First-principles data

r2SCAN meta-GGA gives rhombohedral LaAlO3 (space group R-3c) (no spin) a calculated density of 6.51 g cm⁻³ and a cohesion energy of 6.83 eV/atom. In experiments on LaAlO3 (pseudocubic perovskite, R-3c), the density is 6.51 g/cm³ (single crystal, 298 K).

r2SCAN+D4 gives Br1 Lu1 O1 (space group No. 59) a calculated density of 6.58 g cm⁻³ and an energy relative to competing phases of 41 meV per atom.

DFT (PBE) predicts that Cl6 K3 Lu1 (space group No. 14) has a calculated density of 2.63 g cm⁻³, an energy relative to competing phases of -26 meV per atom and a cohesion energy of 3.70 eV/atom.

r2SCAN+rVV10 predicts that spinel MgRh2O4 has a calculated density of 6.31 g cm⁻³, an energy relative to competing phases of 12 meV per atom and a cohesion energy of 5.08 eV/atom.

r2SCAN meta-GGA gives ordered Na0.8Li0.2F (space group No. 71) a calculated density of 2.84 g cm⁻³, an energy relative to competing phases of 31 meV per atom and a cohesion energy of 3.99 eV/atom.

r2SCAN meta-GGA gives Fe6 N1 Rh2 (space group No. 99) a calculated density of 8.46 g cm⁻³, an energy relative to competing phases of 65 meV per atom, a cohesion energy of 4.96 eV/atom and a D(EF) of 0.44 per eV per atom.

r2SCAN meta-GGA gives H6 Mn2 Th1 (space group No. 44) a calculated density of 7.10 g cm⁻³, an energy relative to competing phases of 61 meV per atom, a cohesion energy of 3.19 eV/atom and a D(EF) of 0.15 per eV per atom.

r2SCAN meta-GGA predicts that La3 O7 Ti2 (space group No. 139) has a calculated density of 6.56 g cm⁻³, an energy relative to competing phases of 73 meV per atom, a cohesion energy of 6.82 eV/atom and a D(EF) of 0.32 per eV per atom.

r2SCAN+rVV10 predicts that Cs2 F6 Hg1 Zn1 (space group No. 123) has a calculated density of 6.43 g cm⁻³, an energy relative to competing phases of 15 meV per atom and a cohesion energy of 3.47 eV/atom.

r2SCAN+rVV10 predicts that Ba1 Cl1 In3 S5 (space group No. 1) has a calculated density of 4.27 g cm⁻³ and a cohesion energy of 3.87 eV/atom.

r2SCAN+U gives Ba1 F2 Ni1 O1 (space group No. 123) a calculated density of 6.14 g cm⁻³ and an energy relative to competing phases of 213 meV per atom.

r2SCAN+rVV10 predicts that Al3Cl (space group P3m1) has a calculated density of 2.48 g cm⁻³, a cohesion energy of 3.18 eV/atom and a D(EF) of 0.37 per eV per atom.